[r2SCAN] ZnSc2SeS3 (space group Cm): static dielectric constant κ = 8.7
[r2SCAN] cesium calcium cadmium sulfide (Cs2CaCd2S4) (space group C2/m, monoclinic), ε_[100] = -2.4%, uniaxial: static dielectric constant κ = 10.1
[r2SCAN] Mg3Zn3S2TeSe3 (space group Cm): static dielectric constant κ = 8.2
[PBEsol] KNa4CuO2Se (space group P4/mmm, tetragonal): static dielectric constant κ = 8.1
[r2SCAN] ordered Cs0.5K0.25Rb0.25CaSb (space group I4mm, tetragonal): static dielectric constant κ = 11.2
[PBEsol] ordered LiIn0.5Ga0.5S1.5Se0.5 (space group P1, triclinic): static dielectric constant κ = 8.3
[r²SCAN+D3(BJ)-ATM] Bi2TlO4F (space group C2/m, monoclinic): static dielectric constant κ = 38.5
[r²SCAN+D3(BJ)] Ca3SbBr2Cl (space group P4/mmm): static dielectric constant κ = 14.4
[PBEsol] ordered Al0.5Sc0.5N (space group C2/m, monoclinic), (100) plane strained biaxially by -3% (remark: doubtful): static dielectric constant κ = 36.0
[PBEsol] Sc2InAlGa2N6 (space group Pm, monoclinic): static dielectric constant κ = 50.7
[PBEsol] ordered GaP0.2As0.8 (space group R3m, rhombohedral) (remark: doubtful): static dielectric constant κ = 15.2
[PBEsol] Sr2ScO3H (space group I4mm), on the lattice of Sr2AlO3H: static dielectric constant κ = 14.0
[r²SCAN+D3(BJ)-ATM] barium indium tantalum oxide (Ba2InTaO6) (space group Fm-3m, cubic): static dielectric constant κ = 25.1; vs observed: static permittivity 37.2 (ceramic, microwave frequency)
[r2SCAN] CuBC4N4 (space group P-43m, cubic), (001) plane strained biaxially by -2.4%: static dielectric constant κ = 3.3
[r²SCAN+D3(BJ)-ATM] magnesium copper indium sulfide (Mg2CuInS4) (space group I-42m, tetragonal): static dielectric constant κ = 7.8
[r²SCAN+D3(BJ)-ATM] GaAsO3 (space group R3m, rhombohedral): static dielectric constant κ = 9.2
[r2SCAN] beryllium cadmium zinc telluride (BeCdZn2Te4) (space group R3m, rhombohedral): static dielectric constant κ = 10.2
[r2SCAN] thorium osmium hydride (ThOsH6) (space group R-3m, rhombohedral), at p = 6 GPa: static dielectric constant κ = 36.5
[r2SCAN] LuSb2O4Cl (space group P4/mmm, tetragonal), (100) plane strained biaxially by +2.4% (remark: doubtful: two programs disagree under PBEsol): static dielectric constant κ = 52.3
[PBEsol] Al6As5Sb (space group C222) (remark: doubtful): static dielectric constant κ = 12.0
[PBEsol] ordered Cs1.5K0.5AgSb (space group Pm, monoclinic) (remark: doubtful): static dielectric constant κ = 12.4
[r2SCAN] barium nickel fluoride (BaNiF6) (space group R-3m, rhombohedral): static dielectric constant κ = 7.8
[r2SCAN] Cs4AuCuAs2 (space group C2/m) (remark: doubtful): static dielectric constant κ = 12.3
[r²SCAN+D4] Ba4PoTe3 (space group Pm-3m, cubic): static dielectric constant κ = 11.5
[r2SCAN] cesium copper sulfide (CsCuS) (space group Cmcm, orthorhombic), +2.4% strain along [010], no Poisson relaxation: static dielectric constant κ = 7.5
[r²SCAN+D3(BJ)] calcium yttrium oxide (CaY2O4) (space group Cmcm, orthorhombic): static dielectric constant κ = 25.8
[PBEsol] Al4Se5S (space group P1): static dielectric constant κ = 10.1
[PBEsol] NaLiZnSnSe4 (space group Pc, monoclinic), using the NaLiZnGeSe4 cell parameters: static dielectric constant κ = 8.4
[r2SCAN] ZnIn3AsSe4 (space group P1, triclinic) (remark: doubtful): static dielectric constant κ = 10.9
[r2SCAN] titanium tin oxide (TiSn2O6) (space group P-31m, trigonal): static dielectric constant κ = 33.3
[PBEsol] CsRbO2 (space group Imm2): static dielectric constant κ = 6.9
[r2SCAN] ordered SrTa0.5Nb0.5F7 (space group Pm, monoclinic), (001) plane strained biaxially by +0.75%: static dielectric constant κ = 8.7